Formula  Theory  Remark  Result
a-Pt₀.₅₀Si₀.₅₀/Si (contact sample 3, dopant: As_Si, plane 5, site 1, NN: 4 Si)  r2SCAN  -  V_doped − V_undoped 2.75 Å3; residual energy E_res after removing the dopant 0.0012 eV; unrecovered volume change after removing the dopant (magnitude) 0.28 Å3
As substituting for Ge in plane 3 (site 3, 3 Ge and 1 Si neighbors) at the a-Ti₀.₃₃(Si,Ge)0.67/Si₀.₅Ge₀.₅ interface, sample 3  a tunnelling model on HSE06 + spin-orbit coupling  -  decimal logarithm of the specific contact resistivity in ohm cm² -9.49
oxygen on Ta(110)  HSE06 (our DFT code)  -  adsorption energy of oxygen at a coverage of 1/4 ML -5.29 eV; adsorption energy of oxygen on increasing the coverage from 1/4 to 1/2 ML -4.99 eV; incremental adsorption energy of O from 1/2 to 1 ML coverage -4.02 eV; work function shift at 1/4 ML coverage -0.43 eV
Si hopping along O-Sn(for Si⁴⁺)-O at a rough Si(001)/SiO2 interface (around 13: Si-O-Si 132° and 121°) at +6.0% strain  HSE06  -  ΔEf referenced to the same atom in the Si crystal 0.887 eV; net energy change on hopping 0.155 eV
interfacial As diffusing along the Se-Si(IV)-O pathway at SiO₂/Si(111) with Se in place of one O (model D, around site no. 24, θ(Si-O-Si) = 145° and 134°)  HSE06 (CP2K, on relaxed structures)  -  ΔEf referenced to the same atom in the Si crystal 2.51 eV; net energy change on hopping 1.64 eV
P for Si in plane 5 (site 2, with 4 Si as neighbours) at a contact of amorphous Ti0.33Si0.67 on Si, sample 1  HSE06 + spin-orbit coupling  -  ΔE_seg (bulk reference) -0.51 eV; shift in the Schottky barrier for electrons -1.14 eV
O_ads on Mo(110) (O₂ dose 1 L, dosing temperature 600 K)  kinetic Monte Carlo on PET-MAD (a learned potential)  -  O coverage 0.26 ML
oxygen on Ag(111) at +3% strain  r2SCAN (our DFT code)  -  adsorption energy of oxygen at a coverage of 1/4 ML -0.511 eV; adsorption energy of oxygen on increasing the coverage from 1/4 to 1/2 ML 0.475 eV; work function shift at 1/4 ML coverage 1.1 eV; out-of-plane O vibration frequency at 1/4 monolayer 350 1/cm
oxygen on a monolayer of Re on Re on Ti(0001)  BEEF-vdW (Quantum ESPRESSO)  -  adsorption energy of oxygen at a coverage of 1/4 ML -3.76 eV; adsorption energy of oxygen on increasing the coverage from 1/4 to 1/2 ML -3.65 eV; incremental adsorption energy of O from 1/2 to 1 ML coverage -3.19 eV; work function shift at 1/4 ML coverage 0.04 eV
O-decorated Ru (213̄0) grain boundary (interstitial sites 1 and 2 occupied)  PET-MAD (a learned potential, grain ang: 16, relaxed ang: 12)  -  segregation energy normalised per defect -1.63 eV; grain-boundary energy γGB -0.213 J m⁻²; excess free volume 0.508 Å
oxygen on -3.5%-strained Zn_ML/Rh(111)  PET-MAD (a learned potential)  -  adsorption energy of oxygen at a coverage of 1/4 ML -2.86 eV; adsorption energy of oxygen on increasing the coverage from 1/4 to 1/2 ML -2.11 eV; incremental adsorption energy of O from 1/2 to 1 ML coverage 0.259 eV; out-of-plane O vibration frequency at 1/4 monolayer 448 1/cm
oxygen on Co(0001), after 30 L of O2 at 400 K  the mean of r2SCAN and BEEF-vdW  a bulk oxide is more stable  adsorption energy E_ads of the final O adatoms -2.20 eV; integral adsorption energy per O atom -2.46 eV
O/Fe(1 ML)/Zn/Fe(110) system subjected to +7% strain  r2SCAN (VASP)  -  adsorption energy of oxygen at a coverage of 1/4 ML -3.99 eV; adsorption energy of oxygen on increasing the coverage from 1/4 to 1/2 ML -3.16 eV; incremental adsorption energy of O from 1/2 to 1 ML coverage -1.62 eV; out-of-plane O vibration frequency at 1/4 monolayer 434 1/cm
a Σ17(530) grain boundary in Cu with C in hole 2 and O for its tight atom  r2SCAN  -  segregation energy normalised per defect -0.96 eV; grain-boundary energy γGB 0.115 J m⁻²; excess free volume 0.563 Å; RA product 0.7139 fΩ m²
P hop via Si³⁺-O-Si⁴⁺ at the Si(110)–SiO₂ interface (model A, crossing site 19, ∠Si-O-Si = 143°, ε = -1.2%)  PET-MAD (a learned potential)  -  net energy change on hopping 0.272 eV; activation energy for migration 0.546 eV
Si migration along the Si³⁺–O–Si⁴⁺ path at the Si(111)/SiO₂ interface (model A, across-type path 6, Si–O–Si angle 131°)  PET-MAD (a learned potential)  -  ΔEf referenced to the same atom in the Si crystal 3.95 eV; activation energy for migration 0.907 eV